Relaxed structures from a DFT study of these cases:
- C on O's site with added H near the interface of amorphous HfO2 on amorphous InGa3Zn2O8
- C on O's site near the interface of amorphous HfO2 on amorphous InGa3Zn2O8

They can include metastable forms and reference structures, such as a clean host or a free molecule. Learned potentials proposed many of the starting structures, and made any amorphous part.

A periodic cell (CGa30HHf40In10O159Zn20, charge +4, net moment 1 μB), relaxed in r2SCAN:
261
Lattice="11 0 0 0 11 0 0 0 25.96" pbc="T T T"
O 6.327 8.412 0.003
Ga 0.871 4.928 0.203
O 0.576 1.4 0.459
Ga 1.822 9.382 0.58
O 4.386 10.966 0.649
O 4.515 5.751 0.765
O 0.59 8.042 0.8
O 3.461 8.483 0.929
Zn 4.822 1.871 0.952
In 9.641 2.473 1.028
O 10.261 5.873 0.965
O 7.712 9.966 1.362
O 1.816 5.617 1.687
O 7.208 5.891 1.708
Zn 7.28 0.852 1.767
Zn 7.131 7.981 1.778
In 9.798 9.867 1.872
Zn 5.715 4.6 2.047
O 1.005 10.38 1.962
O 3.177 1.987 2.082
Ga 4.548 9.798 2.109
Ga 1.389 1.339 2.167
O 6.207 2.652 2.157
Zn 2.679 3.865 2.277
Ga 0.449 6.859 2.305
In 3.441 6.842 2.449
O 9.129 7.85 2.359
O 9.357 0.909 2.469
O 0.786 3.162 2.53
Ga 8.913 5.579 2.529
O 8.892 3.705 2.555
O 5.286 8.111 2.829
O 5.787 0.096 3.022
O 1.653 7.917 3.23
O 4.117 4.805 3.289
O 3.362 10.224 3.468
Zn 7.516 2.898 3.643
O 10.566 5.829 3.585
Zn 4.07 1.088 3.664
Ga 1.535 9.743 3.742
Ga 0.272 4.174 3.989
O 1.167 0.8 4.067
O 10.254 9.717 4.142
O 8.125 6.1 4.244
In 10.061 0.892 4.493
In 9.031 7.972 4.503
Ga 6.721 10.667 4.52
O 3.582 6.936 4.71
Ga 5.473 7.871 4.682
O 7.092 8.909 4.769
O 7.973 1.052 4.91
O 10.247 3.039 5.048
Ga 3.535 5.06 5.042
O 3.633 2.178 5.144
O 1.712 4.697 5.089
O 6.611 3.599 5.166
Ga 7.241 5.25 5.557
O 1.658 9.412 5.615
O 5.863 6.423 5.745
Ga 2.743 8.017 5.95
O 5.84 0.264 6.038
In 1.919 1.375 5.983
Zn 5.016 2.961 6.167
O 4.524 8.717 6.264
O 10.836 0.454 6.544
O 9.69 7.917 6.505
Zn 10.923 9.409 6.454
Ga 7.429 1.213 6.718
Ga 10.344 3.393 6.836
O 3.881 4.574 6.826
Zn 1.524 5.262 6.98
Ga 4.689 10.354 7.122
O 8.09 5.223 7.219
O 1.072 2.811 7.289
O 3.054 0.186 7.359
O 2.027 7.123 7.39
Zn 5.474 7.283 7.391
O 10.667 5.087 7.472
O 6.247 2.347 7.579
O 9.009 2.341 7.62
Ga 9.427 6.489 7.617
O 8.294 10.783 7.631
Ga 9.916 0.587 8.18
O 7.21 7.586 8.345
In 7.565 3.737 8.596
Ga 7.495 9.382 8.563
O 0.249 9.867 8.564
O 5.748 10.067 8.638
Ga 2.067 10.399 8.718
Ga 4.038 4.684 8.751
O 4.428 6.717 8.885
Zn 1.624 2.673 9.049
O 3.65 2.848 9.119
Zn 5.39 1.74 9.188
Ga 2.612 7.285 9.196
O 3.275 9.117 9.184
O 5.803 4.587 9.359
O 9.887 7.091 9.366
O 2.38 5.378 9.559
O 1.855 0.743 9.92
Ga 10.647 8.75 9.947
O 9.906 1.034 10.011
In 6.281 6.536 10.002
O 8.77 9.493 9.979
O 7.17 2.257 10.13
Ga 4.689 9.794 10.34
O 8.156 5.009 10.423
O 1.253 7.803 10.486
O 4.799 0.615 10.577
Ga 9.613 6.034 10.826
Ga 8.302 1.052 10.927
O 1.168 3.082 10.872
O 6.234 8.626 10.93
Zn 0.457 0.41 11.143
In 3.278 1.946 11.09
Ga 1.886 4.834 11.301
Zn 7.432 3.609 11.591
Ga 7.877 9.167 11.553
O 10.948 5.19 11.688
O 10.961 9.556 11.747
O 3.526 3.94 11.758
O 5.411 6.373 11.861
O 3.853 9.23 11.937
O 7.564 10.853 12.185
In 10.524 2.982 12.333
C 8.529 7.306 12.318
O 8.543 2.168 12.426
Ga 1.229 8.031 12.373
Ga 4.723 4.925 12.592
O 2.112 6.28 12.736
Zn 5.202 8.087 12.685
O 3.151 1.113 12.937
O 0.285 1.104 12.977
O 6.312 3.981 13.131
O 7.946 6.792 13.204
O 10.672 7.437 13.394
Zn 3.333 10.246 13.437
Zn 10.392 10.351 13.445
O 1.219 3.646 13.553
H 6.852 4.632 13.629
O 9.601 4.26 13.79
Hf 0.244 5.476 13.891
O 2.138 8.606 13.99
Hf 7.402 0.91 14.118
Hf 1.926 1.918 14.26
O 4.284 5.242 14.359
O 5.002 7.95 14.612
O 8.843 10.7 14.618
Hf 3.166 6.925 14.664
O 5.728 1.916 14.958
Zn 9.818 7.87 15.107
O 6.188 10.496 15.142
O 0.192 10.293 15.185
O 8.579 2.123 15.317
O 1.652 5.726 15.328
O 2.969 10.942 15.281
Hf 5.194 3.774 15.414
O 3.203 2.877 15.565
O 7.023 4.806 15.627
O 10.08 5.889 15.65
Hf 8.927 4.129 15.77
O 0.737 1.746 15.899
O 8.147 8.096 16.024
Hf 9.966 0.749 16.107
Hf 6.19 8.667 16.214
Hf 1.657 9.438 16.167
Hf 4.728 0.509 16.294
O 2.777 7.676 16.537
O 0.007 8.048 16.739
O 10.984 3.975 16.973
Hf 0.662 6.098 17.103
O 4.668 9.661 17.202
Hf 1.863 2.928 17.262
O 5.214 3.992 17.335
O 5.52 7.113 17.425
O 9.874 10.352 17.574
O 5.995 1.088 17.737
O 8.427 4.265 17.717
O 3.504 1.716 17.891
O 9.601 1.817 17.865
Hf 6.78 5.489 17.936
Hf 8.947 8.514 17.911
O 2.093 10.162 17.888
O 2.165 4.81 18.016
O 7.192 9.507 18.044
Hf 3.718 7.994 18.415
O 1.055 1.781 18.722
O 8.148 6.788 18.707
Hf 10.09 3.609 18.89
O 10.741 5.715 18.887
Hf 5.256 2.723 18.959
O 1.723 7.501 19
Hf 10.202 0.456 19.263
Hf 2.711 0.458 19.399
Hf 6.576 10.992 19.421
O 6.175 4.617 19.607
O 3.923 6.364 19.615
O 10.114 8.341 19.577
O 6.998 2.043 19.86
O 3.611 9.403 19.931
Hf 1.823 5.605 19.951
O 4.682 0.928 20.066
O 8.498 10.746 20.13
O 8.876 4.478 20.244
O 0.854 10.682 20.186
O 0.746 3.92 20.344
O 9.899 2.067 20.494
O 4.128 3.428 20.482
Hf 9.463 6.43 20.479
Hf 0.879 8.7 20.55
O 6.25 9.815 21.073
O 2.359 1.58 21.183
Hf 7.619 3.297 21.329
Hf 4.765 5.308 21.252
O 0.421 6.73 21.291
O 8.094 7.669 21.339
Hf 0.578 2.339 21.59
O 2.708 5.628 21.754
Hf 4.43 9.048 21.868
Hf 8.202 9.608 21.887
O 5.333 7.189 22.018
O 2.343 8.437 22.038
O 10.339 9.446 21.975
Hf 4.188 2.018 22.091
O 6.643 4.902 22.092
O 9.154 5.673 22.448
O 6.214 2.162 22.509
O 4.193 10.959 22.534
O 4.233 3.995 22.942
O 8.697 2.854 22.982
Hf 7.283 6.676 22.978
Hf 1.686 6.791 23.103
O 0.511 3.512 23.191
O 0.454 0.976 23.285
O 8.741 10.782 23.519
O 7.318 8.688 23.551
Hf 10.729 10.18 23.793
Hf 9.662 4.415 23.935
O 0.411 8.235 23.99
O 4.283 8.913 24.022
O 3.194 1.742 24.075
Hf 7.111 2.192 24.406
O 3.139 6.365 24.422
O 0.351 5.824 24.517
O 5.829 5.971 24.512
O 6.089 0.309 24.632
Hf 3.944 10.855 24.571
Hf 1.286 2.207 24.735
O 8.561 6.456 24.716
Hf 4.164 4.501 24.831
O 1.918 10.36 25
O 8.111 3.846 25.2
Hf 7.533 10 25.189
O 5.461 3.02 25.403
Hf 10.222 7.391 25.401
Hf 4.676 7.477 25.386
O 9.642 9.426 25.532
O 10.718 3.544 25.57
O 2.369 3.841 25.608
Zn 7.245 5.443 25.823
O 8.176 1.213 25.896

A periodic cell (CGa30HHf40In10O159Zn20, net moment 1 μB), relaxed in r2SCAN:
261
Lattice="11 0 0 0 11 0 0 0 25.96" pbc="T T T"
Ga 0.861 4.839 0.204
O 0.631 1.327 0.373
Ga 1.816 9.348 0.554
O 4.516 5.729 0.715
O 4.274 10.983 0.651
O 0.556 8.025 0.791
O 10.268 5.827 0.948
O 3.459 8.452 0.904
Zn 4.767 1.881 0.995
In 9.727 2.436 1.089
O 7.69 9.96 1.315
Zn 7.281 0.852 1.716
O 1.832 5.502 1.681
O 7.174 5.865 1.708
Zn 7.079 7.971 1.796
In 9.779 9.815 1.838
O 1.028 10.354 1.932
Ga 1.396 1.287 2.13
O 6.227 2.612 2.127
Zn 5.724 4.564 2.111
Ga 4.495 9.77 2.094
O 3.152 2.02 2.173
Ga 0.506 6.773 2.268
O 9.042 7.786 2.327
O 0.581 3.032 2.372
O 9.332 0.861 2.466
O 8.889 3.723 2.544
Ga 8.892 5.609 2.528
In 3.467 6.763 2.467
Zn 2.631 3.833 2.7
O 5.23 8.074 2.859
O 5.76 0.051 2.973
O 1.706 7.859 3.145
O 4.236 4.899 3.371
O 3.333 10.163 3.476
Zn 7.568 2.837 3.629
O 10.587 5.799 3.559
Zn 4.048 1.004 3.706
Ga 1.495 9.658 3.741
Ga 0.157 4.067 3.879
O 10.307 9.642 3.994
O 1.168 0.757 4.059
O 8.167 6.058 4.277
In 10.08 0.799 4.512
In 9.069 7.945 4.507
Ga 6.745 10.648 4.456
O 1.891 4.256 4.559
Ga 5.45 7.883 4.719
O 7.105 8.884 4.69
O 8.005 0.997 4.913
O 3.452 6.891 4.875
O 10.213 2.982 5.029
O 6.593 3.567 5.071
Ga 3.454 5.046 5.164
O 3.686 1.983 5.258
Ga 7.212 5.191 5.538
O 1.61 9.304 5.602
O 5.882 6.428 5.717
O 5.861 0.24 5.963
In 1.9 1.274 6.013
Zn 5.062 2.923 6.149
Ga 2.751 8.013 6.136
O 4.569 8.679 6.348
O 9.726 7.901 6.489
O 10.816 0.339 6.569
Ga 7.432 1.135 6.742
Zn 0.001 9.327 6.685
Ga 10.426 3.429 6.797
O 4.067 4.539 6.848
Ga 4.718 10.383 7.086
O 1.057 2.712 7.285
O 7.919 5.193 7.267
O 10.512 5.176 7.316
O 3.016 0.021 7.392
Zn 5.651 7.19 7.429
O 6.302 2.348 7.559
O 9.083 2.333 7.578
Ga 9.106 6.613 7.659
O 2.054 7.424 7.741
O 8.291 10.77 7.753
Ga 9.9 0.649 8.2
O 7.401 7.627 8.234
Zn 0.938 5.872 8.267
O 5.743 10.402 8.605
In 7.694 3.634 8.671
O 0.382 9.783 8.672
Ga 4.187 4.643 8.774
Ga 7.414 9.414 8.755
O 4.576 6.648 8.934
Ga 2.176 10.321 8.881
Zn 1.721 2.629 9.006
Zn 5.411 1.588 9.139
O 3.718 2.853 9.142
O 10.127 6.881 9.318
Ga 2.88 7.382 9.473
O 5.964 4.556 9.623
O 2.374 5.45 9.586
O 3.439 9.187 9.624
O 1.913 0.758 9.962
Ga 10.734 8.646 10.017
O 9.872 0.988 10.054
O 7.146 2.064 10.061
O 8.931 9.275 10.077
In 6.31 6.584 10.282
O 6.414 8.849 10.441
O 8.833 4.208 10.489
O 1.36 7.805 10.628
Ga 4.87 9.944 10.611
O 4.835 0.758 10.762
O 1.102 3.116 10.762
Ga 9.513 5.948 10.867
Ga 8.287 1.035 11.025
Zn 0.459 0.432 11.136
In 3.26 1.98 11.197
Ga 1.827 4.792 11.344
Zn 7.096 3.5 11.481
Ga 7.879 9.117 11.566
O 3.488 3.999 11.704
O 0.027 5.307 11.723
C 7.927 6.543 11.839
O 4.857 6.703 11.874
O 0.059 9.582 11.86
In 10.236 3.168 12.01
O 7.672 10.764 12.262
O 4.739 9.53 12.408
O 8.264 2.166 12.528
H 7.683 5.683 12.462
Ga 1.173 8.04 12.5
Ga 4.632 5.059 12.56
O 10.928 1.3 12.811
O 7.773 7.713 12.754
O 2.765 0.895 12.911
O 2.126 6.314 12.875
O 6.164 4.136 12.974
Zn 5.635 8.005 13.093
O 1.293 3.676 13.391
O 10.655 7.394 13.444
Zn 10.381 10.433 13.461
Zn 3.517 10.232 13.611
O 9.722 4.202 13.831
Hf 0.324 5.469 13.892
O 2.177 8.651 14.021
Hf 7.393 0.896 14.13
Hf 1.53 1.883 14.116
O 4.282 5.233 14.426
Zn 9.18 7.514 14.634
O 5.703 2.05 14.737
Hf 3.205 6.938 14.713
O 8.911 10.703 14.704
O 5.018 7.922 14.902
O 0.544 10.814 15.047
Hf 5.756 4.044 15.058
O 6.137 10.632 15.273
O 8.444 2.155 15.372
O 1.704 5.687 15.404
O 2.995 2.39 15.514
O 3.338 10.556 15.52
O 7.349 5.09 15.592
O 10.115 5.947 15.644
O 0.354 2.207 15.768
Hf 9.158 4.098 15.823
O 8.014 8.065 15.976
Hf 9.926 0.848 16.116
Hf 4.582 0.997 16.137
Hf 1.602 9.483 16.146
Hf 6.165 8.887 16.418
O 2.761 7.722 16.586
O 0.015 8.123 16.669
O 5.419 3.942 17.043
O 10.968 4.128 17.074
Hf 0.706 6.218 17.108
Hf 1.815 2.99 17.158
O 5.51 7.178 17.52
O 10.106 10.388 17.502
O 5.944 1.196 17.62
O 8.433 4.252 17.719
Hf 9.145 8.503 17.727
Hf 6.835 5.588 17.822
O 9.51 1.829 17.893
O 3.494 1.886 17.905
O 4.935 9.707 17.918
O 7.479 9.658 17.914
O 2.13 10.148 17.878
O 2.196 4.823 18.023
Hf 3.707 8.064 18.444
O 1.031 1.792 18.567
O 8.252 6.847 18.599
Hf 5.272 2.829 18.822
Hf 10.053 3.641 18.911
O 10.754 5.765 18.909
O 1.665 7.503 18.953
Hf 6.404 10.933 19.233
Hf 10.072 0.417 19.265
Hf 2.666 0.511 19.335
O 6.075 4.753 19.443
O 10.145 8.442 19.516
O 3.851 6.45 19.68
O 6.917 2.08 19.8
Hf 1.785 5.613 19.93
O 4.625 0.924 19.993
O 3.244 9.41 20.078
O 8.36 10.798 20.113
O 8.838 4.532 20.25
O 0.778 10.782 20.179
O 0.72 3.905 20.325
O 4.178 3.437 20.443
Hf 9.468 6.5 20.437
O 9.847 2.083 20.472
Hf 0.978 8.767 20.508
O 6.135 9.745 20.94
O 2.35 1.619 21.136
Hf 4.741 5.313 21.206
Hf 7.616 3.246 21.291
O 0.414 6.794 21.252
O 8.043 7.678 21.279
Hf 0.543 2.302 21.552
O 2.656 5.585 21.75
Hf 8.11 9.617 21.807
Hf 4.362 9.039 21.872
O 10.271 9.466 21.917
Hf 4.199 2.01 22.02
O 6.644 4.89 21.988
O 5.298 7.177 22.014
O 2.281 8.431 22.146
O 9.156 5.721 22.442
O 6.221 2.132 22.494
O 4.205 10.957 22.512
O 8.696 2.828 22.946
O 4.243 3.975 22.911
Hf 7.25 6.666 22.939
O 0.465 3.49 23.132
Hf 1.627 6.752 23.089
O 0.424 0.933 23.229
O 7.24 8.683 23.491
O 8.675 10.756 23.478
Hf 10.663 10.143 23.738
Hf 9.632 4.406 23.898
O 0.307 8.188 23.945
O 3.159 1.71 24.013
O 4.289 8.918 24.008
Hf 7.096 2.188 24.406
O 3.109 6.364 24.395
O 0.316 5.785 24.518
O 5.806 5.959 24.455
Hf 3.912 10.853 24.558
O 6.062 0.294 24.666
Hf 1.26 2.184 24.668
O 8.503 6.494 24.71
Hf 4.142 4.479 24.808
O 1.913 10.271 24.939
O 8.02 3.904 25.085
Hf 7.5 9.962 25.154
O 5.414 2.984 25.39
Hf 10.187 7.353 25.399
Hf 4.646 7.451 25.36
O 10.665 3.492 25.523
O 2.326 3.821 25.473
O 9.602 9.402 25.499
Zn 7.189 5.468 25.817
O 8.204 1.248 25.864
O 6.308 8.375 25.952

A periodic cell (CGa30HHf40In10O159Zn20, charge +3), relaxed in r2SCAN:
261
Lattice="11 0 0 0 11 0 0 0 25.96" pbc="T T T"
O 6.373 8.342 0.018
Ga 0.911 4.857 0.193
O 0.687 1.384 0.401
Ga 1.899 9.324 0.535
O 4.447 10.903 0.643
O 4.614 5.694 0.742
Zn 4.943 1.802 0.938
O 0.564 8.075 0.863
O 3.527 8.413 0.896
In 9.743 2.412 1.016
O 10.362 5.816 0.958
O 7.799 9.898 1.35
O 1.939 5.583 1.616
O 7.282 5.804 1.748
Zn 7.403 0.788 1.786
Zn 7.197 7.918 1.787
In 9.889 9.734 1.841
O 1.143 10.354 1.901
O 3.292 1.954 2.037
Zn 5.82 4.505 2.045
Ga 1.513 1.297 2.103
Ga 4.654 9.738 2.095
O 6.311 2.578 2.183
Zn 2.787 3.828 2.223
Ga 0.607 6.786 2.29
O 9.478 0.816 2.41
In 3.6 6.77 2.431
O 9.123 7.705 2.373
O 0.907 3.139 2.492
O 9.01 3.664 2.523
Ga 9.016 5.549 2.559
O 5.406 8.067 2.825
O 5.899 0.026 3.002
O 1.839 7.829 3.204
O 4.221 4.728 3.264
O 3.473 10.179 3.441
Zn 4.207 1.045 3.612
Zn 7.66 2.889 3.648
O 10.721 5.78 3.57
Ga 1.64 9.676 3.659
O 1.263 0.746 3.974
Ga 0.432 4.126 3.999
O 10.402 9.571 3.995
In 10.167 0.786 4.416
O 8.317 5.95 4.357
In 9.161 7.869 4.538
Ga 6.841 10.636 4.517
O 3.855 6.863 4.692
Ga 5.67 7.806 4.688
O 7.25 8.885 4.731
O 8.09 1.016 4.848
O 10.414 2.963 5.016
Ga 3.682 4.968 5.034
O 3.748 2.123 5.093
O 1.861 4.666 5.13
O 6.84 3.531 5.241
O 1.823 9.351 5.513
Ga 7.435 5.177 5.747
Ga 2.974 8.009 5.832
In 2.028 1.246 5.862
O 6.17 6.487 5.856
O 5.905 0.339 5.964
Zn 5.179 2.83 6.133
O 4.724 8.731 6.288
O 10.944 0.181 6.353
O 9.833 7.761 6.549
Zn 0.175 9.143 6.483
Ga 7.498 1.34 6.653
O 4.213 4.473 6.743
Ga 10.495 3.324 6.82
Zn 1.735 5.154 7.075
Ga 4.809 10.41 7.083
O 1.181 2.611 7.2
O 2.245 7.114 7.242
O 3.117 0.105 7.302
O 9.083 2.275 7.426
O 10.829 5.01 7.452
O 8.14 5.259 7.512
Zn 5.861 7.409 7.462
O 8.231 10.767 7.538
O 6.359 2.389 7.658
Ga 9.62 6.381 7.746
Ga 9.925 0.538 7.804
O 0.681 9.36 8.421
Ga 4.377 4.463 8.658
Ga 2.266 10.25 8.7
O 4.71 6.582 8.781
O 7.164 7.992 8.774
O 5.621 10.521 8.773
Zn 1.86 2.188 8.877
In 7.712 3.602 8.93
Ga 2.998 7.174 8.937
Ga 7.378 9.814 8.908
O 2.57 5.128 8.982
Zn 5.393 1.506 9.224
O 3.84 2.687 9.15
O 3.509 9.038 9.332
O 10.432 0.738 9.473
O 6.008 4.587 9.599
O 9.964 7.074 9.564
Ga 0.273 8.341 9.85
O 2.084 0.492 9.982
O 7.121 1.849 10.194
O 9.274 3.25 10.247
In 6.32 6.636 10.21
O 1.744 7.216 10.33
Ga 8.931 1.307 10.449
O 8.299 10.41 10.377
O 1.24 2.92 10.57
Ga 1.852 4.688 10.618
Ga 4.545 9.921 10.683
O 4.674 0.745 11.141
Zn 0.489 0.218 11.188
In 3.03 1.997 11.34
O 8.071 5.87 11.252
Ga 9.858 6.269 11.28
O 6.075 9.068 11.391
O 0.295 5.124 11.506
O 0.518 9.191 11.523
O 3.309 4.108 11.64
Zn 6.214 2.11 11.855
H 7.828 5.23 11.941
O 5.197 6.504 11.925
In 10.483 3.126 11.96
Ga 2.006 8.017 12.028
Ga 7.547 10.114 12.017
O 9.926 1.116 12.058
O 3.507 9.126 12.148
Ga 4.591 4.938 12.594
O 1.864 0.86 12.738
O 6.801 0.563 12.9
O 5.861 3.614 12.938
O 10.426 6.993 12.881
O 2.297 6.501 13.02
Zn 5.437 8.1 12.982
C 8.606 9.001 13.266
O 1.04 3.407 13.54
O 9.572 4.33 13.513
Zn 10.622 8.911 13.507
Zn 2.808 10.255 13.483
O 7.873 8.015 13.58
Hf 0.462 5.392 13.755
O 1.564 8.66 14.293
Hf 1.128 1.618 14.515
O 4.356 5.263 14.457
Hf 6.543 0.812 14.822
Hf 3.192 6.966 14.843
O 4.946 8.024 14.797
Zn 8.499 6.699 14.868
O 4.859 2.022 15.087
Hf 5.782 3.9 15.078
O 0.067 10.798 15.109
O 10.234 2.158 15.175
O 2.59 10.976 15.184
O 7.536 2.517 15.256
O 7.345 5.163 15.291
O 1.696 5.667 15.375
O 7.997 10.586 15.396
Hf 9.119 3.88 15.516
O 10.153 5.779 15.458
O 5.248 10.488 15.637
O 2.241 2.331 16.003
Hf 9.493 0.572 16.171
Hf 1.27 9.541 16.275
O 7.779 7.645 16.405
Hf 3.906 0.875 16.499
O 2.644 7.914 16.629
Hf 6.093 8.849 16.58
O 10.839 8.005 16.715
O 10.997 3.927 17.014
Hf 0.57 6.113 17.02
O 5.525 4.042 17.058
O 5.298 7.135 17.422
O 8.444 4.338 17.468
O 5.739 1.148 17.637
O 10.345 10.302 17.555
Hf 6.833 5.698 17.73
O 2.474 10.516 17.662
Hf 1.764 3.153 17.764
O 9.297 1.71 17.864
Hf 9.09 8.432 17.863
O 7.544 9.75 17.92
O 2.194 5.119 18.007
O 3.444 2.068 18.226
O 5.048 9.545 18.233
Hf 3.638 8.055 18.495
O 0.843 1.639 18.686
Hf 5.362 2.899 18.804
Hf 9.848 3.61 18.769
O 10.669 5.755 18.841
O 8.163 6.847 18.8
O 1.606 7.651 19.047
Hf 10.107 0.428 19.292
Hf 6.404 10.949 19.302
O 6.05 4.894 19.383
Hf 2.691 0.45 19.533
O 10.09 8.418 19.621
O 3.803 6.51 19.75
O 6.967 2.121 19.773
O 0.86 3.836 19.998
Hf 1.742 5.733 19.954
O 4.659 0.889 20.113
O 3.191 9.466 20.126
O 8.773 4.514 20.16
O 0.794 10.732 20.238
O 8.386 10.816 20.184
O 9.816 2.143 20.468
O 4.308 3.425 20.47
Hf 9.428 6.461 20.461
Hf 0.921 8.758 20.657
O 6.173 9.746 21.02
O 2.368 1.688 21.187
Hf 4.778 5.311 21.188
Hf 7.682 3.213 21.336
O 0.394 6.735 21.299
O 8.086 7.675 21.368
Hf 0.556 2.396 21.503
O 2.647 5.514 21.744
Hf 4.392 9.021 21.899
Hf 8.132 9.621 21.867
Hf 4.272 2.008 22.036
O 6.673 4.864 21.973
O 10.307 9.445 21.999
O 5.333 7.159 22.06
O 2.331 8.361 22.171
O 9.142 5.612 22.408
O 6.288 2.105 22.502
O 4.19 10.943 22.533
O 4.296 3.973 22.916
O 8.754 2.802 22.998
Hf 7.276 6.637 22.954
O 0.527 3.551 23.08
Hf 1.692 6.692 23.12
O 0.451 0.974 23.212
O 8.72 10.771 23.525
O 7.298 8.658 23.555
Hf 10.72 10.165 23.785
Hf 9.663 4.414 23.931
O 0.408 8.195 24.001
O 4.338 8.906 24.023
O 3.239 1.732 24.062
Hf 7.184 2.14 24.411
O 3.181 6.319 24.414
O 0.362 5.781 24.521
O 5.88 5.913 24.488
O 6.126 0.282 24.642
Hf 3.98 10.852 24.568
Hf 1.325 2.184 24.651
O 8.599 6.424 24.699
Hf 4.221 4.442 24.805
O 1.966 10.311 24.958
O 8.117 3.84 25.17
Hf 7.553 9.944 25.19
Hf 4.724 7.433 25.349
O 5.517 2.97 25.398
Hf 10.249 7.35 25.411
O 10.75 3.486 25.506
O 2.398 3.811 25.543
O 9.655 9.384 25.508
Zn 7.277 5.434 25.843
O 8.242 1.19 25.904
